First-principles data

Calculations on a neutral interstitial oxygen atom in PtZn3 (Pm-3m) (periodic cell with 32 atoms) with r2SCAN yield a maximum atomic displacement in the host lattice of 0.158 angstrom.

Calculations on a TiZn(101) slab (P4/mmm) (d_slab = 9.0 Å) with HSE06 yield an electronic density of states near the Fermi level (within about 0.2 eV) of 0.823 states/eV per atom.

Calculations on the (101) surface of LaAgF4 (P4/mmm) (9.9 Å film) with PBEsol yield an E_vac − E_VBM of 6.0 eV.

With PET-MAD-S 1.6 (machine-learned potential), we obtain for ScPt2In (P4/mmm) an average volume per atom of 18 Å³/atom.

Calculations on a beta-SrHfS3(100) slab (d_slab = 3.5 Å) with r²SCAN+D3(BJ)+SOC yield a conduction band minimum below the vacuum level of 4.5 eV.

With r2SCAN, we obtain for a MgLaZnIn2(100) slab (I-4m2) (d_slab = 9.0 Å) an electronic density of states near the Fermi level (within about 0.2 eV) of 0.598 states/eV per atom.

Calculations on a TaV5W6(001) slab (Immm) (d_slab = 6.5 Å) with PBEsol yield an electronic density of states near the Fermi level (within about 0.2 eV) of 1.121 states/eV per atom.

Calculations on ZrCoC (P-62m) with HSE06 (remark: doubtful: it includes the strain energy of another functional's geometry) yield a ΔH_f of -0.4 eV atom⁻¹.

Calculations on a neutral interstitial boron atom in CaPtGa (P-6m2) (periodic cell with 36 atoms) with HISS yield an electronic density of states near the Fermi level (within about 0.4 eV) of 0.424 states/eV per atom.

With HSE06, we obtain for a platinum dopant on a palladium site in PdAuIn2 (P4/mmm) (1 of 8 replaced) an electronic density of states near the Fermi level (within about 0.4 eV) of 0.222 states/eV per atom.

With PBEsol, we obtain for a Ta5Pd(010) slab (Cmmm) (d_slab = 20.2 Å) a surface energy of 3.0 J/m2.

With r2SCAN, we obtain for HfNb17C15 (Cm) an electronic density of states near the Fermi level (within about 0.4 eV) of 0.321 states/eV per atom.